Computed values

crystal  system  method  remark  result
cubic yttrium sesquioxide  H_i–V_Y center, charge -2, on the Y site with 6 O at 2.25 to 2.33 Å, atom: Y with 6 O at 2.15 to 2.39 Å, 3.4 Å from the defect  HSE06 ΔSCF on r²SCAN geometries  such values missed their lab check, which had only other elements  core-level Y 3d binding-energy shift (relative to the same site in the perfect crystal) -0.93 eV; core-level Y 3d binding-energy shift (relative to the mean over Y's sites in the perfect crystal) -0.85 eV
all-amorphous Y2O3-on-SiO2 stack  Y atom (bonded to 6 O at 2.13 to 2.67 Å; 0.5 Å into the amorphous Y2O3 from the interface) in a stack  PBEsol ΔSCF on HSE06 geometries  atoms' shifts narrowly missed their lab check; one small model of the interface  core-level Y 3d binding-energy shift (relative to the mean line inside the amorphous Y2O3) 0.89 eV; initial-state part of the Y 3d shift (relative to the mean line inside the amorphous Y2O3) 0.75 eV; final-state (screening) part of the Y 3d shift (relative to the mean line inside the amorphous Y2O3) 0.14 eV